With PBE+D4, we obtain for a neutral Te-on-Bi antisite (site 3 of 4) in Bi4Sb2Te5Se [P3m1] (36-atom cell) a calculated energy of the lowest unoccupied state relative to the highest occupied state of 0.000 eV.
Calculations on a neutral Pb monovacancy in hunchunite (Au2Pb) (24-atom cell) with DFT (r2SCAN) yield a calculated energy of the lowest unoccupied state relative to the highest occupied state of 0.000 eV.
Calculations on neutral interstitial O in YScN2 [No. 59] (32-atom cell) with DFT-PBE yield a calculated energy of the lowest unoccupied state relative to the highest occupied state of 0.134 eV.
With PBE+D3(BJ), we obtain for a neutral Te monovacancy in WSTe [No. 164] (under -2.25% of biaxial strain in the (0001) plane (on the ordered crystal's own axes), 24-atom cell) a calculated energy of the lowest unoccupied state relative to the highest occupied state of 0.090 eV.
Calculations on substitutional As on the C site (next to 1 Si) in HfSiC2 [No. 156] (1 in 16) with PBE0 yield a calculated energy of the lowest unoccupied state relative to the highest occupied state of 1.069 eV, a net spin magnetisation per cell of 1 Bohr magnetons and a maximum spin magnetic moment on a single atom of 0.142 Bohr magnetons.
Calculations on ordered Sn0.2Si0.8 [No. 8] with DFT-PBE yield a calculated energy of the lowest unoccupied state relative to the highest occupied state of 0.086 eV.
Calculations on a neutral Te monovacancy (site 3 of 5) in ordered Hg0.8Zn0.2Te [No. 8] (30-atom cell) with PBEsol+D3 yield a calculated energy of the lowest unoccupied state relative to the highest occupied state of 0.000 eV.
With optB88-vdW, we obtain for substitutional Mg on the Cd site in CdO [No. 216] (1 in 16) a calculated energy of the lowest unoccupied state relative to the highest occupied state of 0.000 eV.
Calculations on substitutional Sn on the Sb site in BiSbSeTe2 [No. 160] (under +2.4% of biaxial strain in the (0001) plane, 14.3% Sn) with PBE+D3(BJ) (remark: doubtful: the moment doesn't fit the electron count, so bands are partly filled on this k-mesh) yield a calculated energy of the lowest unoccupied state relative to the highest occupied state of 0.000 eV.
Calculations on a neutral native O interstitial in LiAg3O2 [No. 72] (24-atom cell) with DFT-PBEsol yield a calculated energy of the lowest unoccupied state relative to the highest occupied state of 0.131 eV.
Calculations on substitutional Si on the Ga site (site 3 of 3) in ordered Ga0.75Al0.25Sb [No. 160] (16.7% Si) with WC yield a calculated energy of the lowest unoccupied state relative to the highest occupied state of 0.000 eV.
With DFT-PBE, we obtain for a neutral native Ge interstitial in Ge (32-atom cell) (remark: doubtful: the moment doesn't fit the electron count, so bands are partly filled on this k-mesh) a calculated energy of the lowest unoccupied state relative to the highest occupied state of 0.000 eV.